Al3Cu2CoZrSc2(010) surface (space group Amm2), 17.0 Å film; HISS; density of states within about 0.2 eV of the Fermi energy: 0.517 states/eV per atom
Ca6AuZn5 (space group Cmmm), (010) surface, 15.3 Å film; BEEF-vdW; density of states within about 0.2 eV of the Fermi energy: 0.793 states/eV per atom
Ni2Pt3Co(100) surface (space group C2/m), 12.9 Å film; DFT (LDA); density of states within about 0.2 eV of the Fermi energy: 1.490 states/eV per atom; electron spin polarization in an energy window around EF: -61.44 %; largest local magnetic moment (spin contribution): 1.863 μ_B
Rh2Cr(010) surface (space group Cmcm), 20.5 Å film; DFT (LDA); density of states within about 0.2 eV of the Fermi energy: 1.140 states/eV per atom